reaction Mo((CH3)3CN)2Cl2* → Mo(CH3C(CH2)(CH3)N)((CH3)3CN)Cl2* + H* on Mo(110) precovered with 11.4 O per nm², 1.75 nm² cell by r2SCAN+rVV10//rev-vdW-DF2 (remark: the same calculation in rev-vdW-DF2 missed its lab check on clean surfaces' barriers; the layer rearranges into a higher form than its reference, and a lower one may exist; it may split as it lands; the layer has a lower arrangement that the search missed; the barrier may be too high, as the path starts above the reactants' lowest state) => activation energy from the adsorbed reactant 1.72 eV
reaction Ru(Me-amd)2(CO)2* → Ru(CH3NC(CH3)NCH2)(Me-amd)(CO)2* + H* on Ru(0001) precovered with 7.5 O per nm², 1.59 nm² cell, Me-amd: N,N'-dimethylacetamidinate by rev-vdW-DF2 (remark: this method missed its lab check on clean surfaces' barriers) => activation energy from the adsorbed reactant 0.45 eV, apparent activation energy relative to the gas-phase reactant -3.05 eV
*CH2C(O)CHC(O)O → *CHC(O)CHC(O)O + *H over Rh(100) by r2SCAN+rVV10//rev-vdW-DF2 (remark: the same calculation in rev-vdW-DF2 missed its lab check) => activation energy from the adsorbed reactant 0.83 eV
the reaction Hf(HN(CH3)2)(N(CH3)2)(NH2)* → Hf(N(CH3)2)(NH2)* + HN(CH3)2* on Hf/N-terminated HfN(100) by r2SCAN+rVV10//rev-vdW-DF2 (remark: the same calculation in rev-vdW-DF2 missed its lab check; the barrier may be too low, as DFT didn't follow the whole path) => activation energy from the adsorbed reactant 0.70 eV
reaction cyclo[C(CCH2)CCHCHCH]* → cyclo[CCCHCHCH]* + CH2C* on Co/Si-terminated CoSi2(110) by r2SCAN+rVV10//rev-vdW-DF2 (remark: the same calculation in rev-vdW-DF2 missed its lab check; the barrier may be too low, as DFT didn't follow the whole path) => activation energy from the adsorbed reactant 1.91 eV
*CH3C → *CH2C + *H over Ir(100) by rev-vdW-DF2 (remark: this method missed its lab check) => activation energy from the adsorbed reactant 0.80 eV
Al(CH3CH(CH2)CH3)Br* ⟶ Al(CH3CH(CH2)CH3)* + Br* over the Al termination of D023-type ZrAl3(110) by optB88-vdW//rev-vdW-DF2 (remark: the same calculation in rev-vdW-DF2 missed its lab check) => activation energy from the adsorbed reactant 0.11 eV
reaction SiH3CH3* → CH3* + SiH3* on Ni-terminated δ-Ni2Si(100) (axes b < a < c) precovered with 7.6 CH3 per nm², 1.05 nm² cell by r2SCAN+rVV10//rev-vdW-DF2 (remark: the same calculation in rev-vdW-DF2 missed its lab check on clean surfaces' barriers; the layer rearranges into a higher form than its reference, and a lower one may exist; the search may have missed a lower arrangement of the layer; only an estimate, as no saddle converged) => activation energy from the adsorbed reactant 2.26 eV, reverse reaction barrier with respect to separately adsorbed products 1.19 eV, apparent activation energy relative to the gas-phase reactant 2.01 eV
Cl loss from WO2Cl2* to give WO2Cl* and Cl* on the Si-terminated (112) facet of tetragonal-phase WSi2 already carrying 18.5 W adatoms per nm², 1.24 nm² cell by optB88-vdW//rev-vdW-DF2 (remark: the same calculation in rev-vdW-DF2 missed its lab check on clean surfaces' barriers; the surface itself rearranges; an adsorbed state may be short-lived; it may split as it lands; the layer is metastable) => activation energy from the adsorbed reactant 0.36 eV
the reaction Ni(iPr-amd)2* → Ni(CH3CH(CH3)NC(CH3)NC(CH3)CH3)(iPr-amd)* + H* on Al/Ni-terminated NiAl(110) precovered with 8.5 H per nm², 1.64 nm² cell, iPr-amd: N,N'-diisopropylacetamidinate by rev-vdW-DF2 (remark: this method missed its lab check on clean surfaces' barriers; the barrier may be far too high, as the path may not begin at the reactant's lowest pose; the surface itself rearranges) => activation energy from the adsorbed reactant 0.75 eV
reaction CH3C* → CH3* + C* on Ni/Si-terminated NiSi(010) (axes b < a < c) by RPBE//rev-vdW-DF2 (remark: the barrier may be too low, as DFT didn't follow the whole path) => activation energy from the adsorbed reactant 1.44 eV
ligand-loss step Al(N(CH3)2)F_ads → AlF_ads + N(CH3)2_ads on the Al/Ru-terminated RuAl(110) slab by optB88-vdW//rev-vdW-DF2 (remark: the same calculation in rev-vdW-DF2 missed its lab check) => activation energy from the adsorbed reactant 0.48 eV
reaction Al(N(CH3)2)2I* → Al(N(CH3)2)2* + I* on Al/Cu-terminated θ-CuAl2(101) by optB88-vdW//rev-vdW-DF2 (remark: the same calculation in rev-vdW-DF2 missed its lab check) => activation energy from the adsorbed reactant 0.56 eV, apparent activation energy relative to the gas-phase reactant -2.04 eV
the reaction CH3* → CH2* + H* on Si-terminated C54-TiSi2(111) precovered with 10.3 CH3 per nm², 1.36 nm² cell by r2SCAN+rVV10//rev-vdW-DF2 (remark: the same calculation in rev-vdW-DF2 missed its lab check on clean surfaces' barriers; the surface itself rearranges; the layer rearranges into a lower form than its reference; the layer has a lower arrangement that the search missed; counts from the reactant's rearranged layer; may include a further rebuilding of the surface) => activation energy from the adsorbed reactant 0.97 eV
reaction Co(Me-amd)2* → Co(CH3NC(CH3)NCH2)(Me-amd)* + H* on Co/Si-terminated CoSi(100) precovered with 5.1 CH3 per nm², 1.56 nm² cell, Me-amd: N,N'-dimethylacetamidinate by r2SCAN+rVV10//rev-vdW-DF2 (remark: the same calculation in rev-vdW-DF2 missed its lab check on clean surfaces' barriers; the energy of spin polarization is rev-vdW-DF2's; the slab's lower magnetic state isn't used; may be bound too weakly, as this method favours another spin) => activation energy from the adsorbed reactant 1.18 eV
reaction Cu(Cp)* → Cu(cyclo[CCHCHCHCH])* + H* on Al/Cu-terminated η2-CuAl(001) (axes b < c < a) by r2SCAN+rVV10//rev-vdW-DF2 (remark: the same calculation in rev-vdW-DF2 missed its lab check) => activation energy from the adsorbed reactant 1.50 eV
SiHCl3* → SiHCl2* + Cl* over Si-terminated tetragonal MoSi2(112) in the presence of 4.0 N(CH3)2 per nm², 1.24 nm² cell by RPBE//rev-vdW-DF2 (remark: the barrier may be too low, as DFT didn't follow the whole path; the reactant is unbound in this method, so this means little) => activation energy from the adsorbed reactant 1.37 eV